First-principles data

[optB88-vdW on rev-vdW-DF2 geometries] bare Cu(100), ordered monolayer of the carboxylic acid C12H24O2 (R-COOH → RCOO* + ½ H2, R = undecyl), 5.26 molecules per nm², 2 per cell (remark: not checked against measurements; noisy by about 0.05 eV): work function of the unfunctionalized surface = 4.85 eV